DFT results

Calculations on the (010) surface of Sn3GeSi2 (Cm) (6.4 Å film, hydrogen-capped) with HSE06 yield a computed smallest direct gap of 1.870 eV.

Calculations on a 2D form of 4H-lead iodide (2 layers) with r2SCAN+D3(BJ) yield an ionization energy of 6.6 eV.

Calculations on TiPt₈ (No. 139) with MS-PBEl yield a density of states within about 0.4 eV of the Fermi level of 0.827 states/eV per atom.

Calculations on L12 PdCu₃ with AM05 yield a density of states within about 0.4 eV of the Fermi level of 0.380 states/eV per atom.